Simulation summary

Compound; Symmetry; System; observed; Theory; Result
Ba4LaO5 (barium lanthanum oxide); I4; -; -; r2SCAN; ΔH_f -2.83 eV per atom
Rb2Th4SbO4(AsO4)5; C2; -; -; HSE06; theoretical band-gap energy 5.37 eV
intermetallic TiPt2Cd (001); Pmmn; -; -; r2SCAN; electron work function 4.41 eV
La3Ni4; R-3; (02-21) surface, no spin; -; r2SCAN; surface energy σ 0.90 J/m^2
LiGeSeS; P-1; -; -; HSE06; "theoretical lowest direct bandgap 2.36 eV; theoretical E_gap with SO coupling 2.35 eV"
Heusler Fe2TiSn; Fm-3m; (331) surface; -; r²SCAN+rVV10; surface energy σ 2.08 J/m^2
Sr5GdMg6O12 (strontium gadolinium magnesium oxide); P21/m; -; -; r2SCAN; "highest magnetic moment on any atom 7.02 μB; saturation magnetisation μ_0M_s 0.00 T; energy by which FM order is favored over the best competing order -12 meV per magnetic atom"
Mn4GaSe4S4; F-43m; -; -; r²SCAN+rVV10; ΔH_f -0.80 eV per atom
PbMg3Ti4O12 (lead magnesium titanium oxide); R-3; -; -; r2SCAN; V/N 11.9 Å³/atom
Li3Ga3As4O12; P21212; -; -; r2SCAN; ΔH_f -1.81 eV per atom
Mg3ZnO4 (magnesium zinc oxide); Pmmm; -; -; r2SCAN; "ρ_calc 4.47 g/cc; energy above the lowest-energy combination of other phases 23 meV per atom; cohesive energy E_c 4.86 eV per atom"
Ca3Ga2V3O12 (calcium gallium vanadium oxide); Ia-3d; -; -; HSE06; theoretical band-gap energy 2.82 eV
Mn2CrSbO6; R32; -; -; r²SCAN+U; ΔH_f -1.94 eV per atom
Ir6Sn5B2 (iridium tin boride); P-62m; (10-10) facet; -; RPBE; "hydrogen adsorption energy calculated with the RPBE functional -0.47 eV; oxygen adsorption energy calculated with the RPBE functional 0.79 eV; DFT-RPBE ΔΔE_ads(H − O) -1.26 eV"
intermetallic ZrAg6Al2; I4/mmm; -; -; PBEsol; bulk modulus B 116 GPa
LiSr4AgAs2Te2; Pmmn; -; -; r²SCAN+rVV10; ΔH_f -1.45 eV per atom
moganite (SiO2); C2/c; -; SiO2 (amorphous, fused silica): band gap = 8.9 eV; r2SCAN; theoretical band-gap energy 6.59 eV
Cs2SnSeS2; C2/m; -; -; r²SCAN+rVV10; "ρ_calc 3.98 g/cc; energy above the lowest-energy combination of other phases 10 meV per atom; cohesive energy E_c 3.45 eV per atom"
Ca3Sc8ThO16; P21; -; -; r2SCAN; "ρ_calc 4.80 g/cc; energy above the lowest-energy combination of other phases 64 meV per atom; cohesive energy E_c 6.82 eV per atom; DOS at E_F 0.19 per eV per atom"
GaAsO4; Cmcm; -; -; HSE06; magnetic moment 0.00 μ_B/atom
LiCa2Mg12Ni4AlO20 (001); P-1; -; -; band alignment (HSE06, as a correction to r²SCAN+U+rVV10); "HSE06 conduction band offset at the most stable surface relative to Si 4.54 eV; HSE06 valence band offset E_v(Si) − E_v(material) for the most stable surface -0.72 eV; minimum band offset relative to silicon (HSE06) -0.72 eV"
Sr29La2O32; I4/mmm; -; -; r2SCAN; magnetic moment 0.00 μ_B/atom
CuBe2GaTe4; I-42m; -; -; HSE06 with spin-orbit coupling; theoretical band-gap energy 1.34 eV
Ga2HfO5 (gallium hafnium oxide); Cmcm; -; -; r2SCAN; "optical permittivity ε_opt 3.79; min ω_opt(Γ) 48 cm^-1; highest optical phonon frequency for q → 0 including the nonanalytic term 831 cm^-1"